At the HSE03 level, Ir8Pt (#139) shows a calculated band gap of 0.00 eV.
According to GGA-PBEsol, Ba2O6ScTi (#225) has a V/N of 13.4 Å^3/atom.
At the r²SCAN level, substitutional La on the Sc site (14-fold site) in Ru4Sc3V (#123) (site fraction 1/12) shows a lattice parameter a of 3.141 Å, a lattice parameter c of 12.81 Å, an average nearest-neighbor distance at the 14-coordinate dopant site of 2.988 Å and a volume change per atom of 1.955 %.
According to LDA, P4SY5 (#87) has a DOS near E_F (about ±0.2 eV) of 0.183 states/eV per atom.
According to r²SCAN, Fe2GeHf (110) (#225) (8.4 Å thick film) (remark: doubtful) has a work function φ of 3.96 eV.
According to HSE, the neutral Ag self-interstitial in Ag11CuSbSn3 (#25) (32-atom supercell, referenced to the pure elements) (remark: doubtful: it includes the strain energy of another functional's geometry) has a defect formation enthalpy ΔH_f of 1.74 eV.
At the HSE level, NiPPt5 (#123) (remark: not the ground state; doubtful) shows a DOS near E_F (about ±0.4 eV) of 0.607 states/eV per atom.
At the PBEsol+D3(BJ) level, an atomically thin sheet of S2Sb2Te (#160) (2L) (remark: doubtful: the gap is so narrow that the bands may be inverted) shows an electron band mass of 0.13 mₑ.
According to LDA, a neutral As vacancy (site 1 of 2) in Al7P5As2 (R3m) (56-atom cell) (remark: doubtful: the moment doesn't fit the electron count, so bands are partly filled on this k-mesh) has a net magnetic moment of the simulation cell (spin only) of 0.567 μB and a highest spin moment of any atom of 0.120 μB.
According to r²SCAN, neutral antisite As on the Al sublattice (site 2 of 6) in Al6As6GaSb (#8) (42-atom supercell, referenced to the pure elements) has a defect formation enthalpy ΔH_f of 2.46 eV.
According to mBEEF, Cl6K2S (#12) (remark: doubtful) has a hole eff. mass (directional harmonic avg.) of 2.306 mₑ.
At the r2SCAN+D3(BJ)-ATM level, substitutional Ga on the Zn site (site 2 of 2) in ordered Hg0.5Zn0.5Te (#3) (site fraction 1/6) (remark: doubtful) shows a substitution energy E_sub of 1.01 eV.
At the r²SCAN level, La substituting for Y in MgY2Ni9 (C2/m) (1 in 6) (remark: doubtful: it includes the strain energy of another functional's geometry) shows a substitution energy E_sub of 0.50 eV.
At the r²SCAN level, a (10-10) film of Sr2Cu3Al6 (about 13 Å thick (on the ordered crystal's own axes)) shows a DOS near E_F (about ±0.2 eV) of 0.336 states/eV per atom.
At the HSE level, the (100) surface of Pd2Au3Sn2 (C2/m) (13.8 Å film) (remark: doubtful: it includes the strain energy of another functional's geometry) shows a surface energy γ of 0.94 J/m2.
According to vdW-DF-cx, N6TaTi5 (010) (#12) (4.5 Å thick film) has a work function φ of 3.01 eV.
According to LDA, a neutral Ti vacancy in TiRhCu4 (F-43m) (24-atom cell) has a DOS near E_F (about ±0.4 eV) of 0.636 states/eV per atom.
According to GGA-PBEsol, substitutional Ti on the Hf site (4-fold site) in CHf3N2Nb (#107) (site fraction 1/15) has a substitution energy E_sub of -0.03 eV.
At the MACE-MPA-0 (machine-learned potential) level, La2Rh2In3 (C2/m) shows a K_0 of 71 GPa.
At the r²SCAN level, Al8CaY3 (#160) shows a DOS near E_F (about ±0.4 eV) of 0.498 states/eV per atom.
At the r²SCAN level, BaBi2Zn2 (#164) shows a DOS near E_F (about ±0.4 eV) of 0.072 states/eV per atom.
According to r²SCAN, AuBa8In2 (001) (#12) (22.7 Å thick film) has an avg. NN distance r_NN of 3.447 Å, a slab thickness d between the centres of the outermost atoms of 23.35 Å and a minimum atomic pair distance r_min of 3.222 Å.
According to PET-OMat-S (machine-learned potential), the (110) surface of ZrRuSb (F-43m) (19.9 Å film) has a surface energy γ of 1.21 J/m2.
At the r²SCAN level, Er substituting for W in hexagonal WSi2 (P6222) (1 in 9) shows a substitution energy E_sub of 0.13 eV.
At the r²SCAN level, Sr4MgZnAs4 (Cm) shows a calculated band gap of 1.16 eV.
At the LDA level, a neutral Mo vacancy (site 2 of 3) in Mo2STe3 (P-6m2) (36-atom cell, from the pure elements) (remark: doubtful: it includes the strain energy of another functional's geometry) shows a defect formation enthalpy ΔH_f of 3.18 eV.
According to r²SCAN, substitutional Se on the Ta site in double perovskite AlO6Sr2Ta (site fraction 1/4) has a lattice parameter a of 7.763 Å, an average nearest-neighbor distance at the 6-coordinate dopant site of 1.927 Å and a volume change per atom of -0.930 %.
At the GW (G0W0@PBEsol) level, GeHgK2Se4 (100) (#121) (4.0 Å thick film) shows a calculated band gap of 4.08 eV.
According to GGA-PBEsol, substitutional Cd on the Hg site in AgCuGeHgTe4 (#82) (site fraction 1/5) has a substitution energy E_sub of -0.38 eV.
According to r2SCANh, Ba2O8Zr3 (#12) has a calculated largest spacing between adjacent energy levels near the Fermi level of 5.288 eV and a calculated energy separation between the highest filled and lowest empty states of 5.288 eV.
According to GGA-PBEsol, substitutional As on the Si site in Pd2Si (#225) (site fraction 1/8) has a DOS near E_F (about ±0.4 eV) of 0.505 states/eV per atom.
According to HSE, a (110) surface slab of CrIr4 (slab thickness ca. 8 Å, Miller indices {210} referred to the underlying cubic lattice) (remark: doubtful) has a work function φ of 5.05 eV.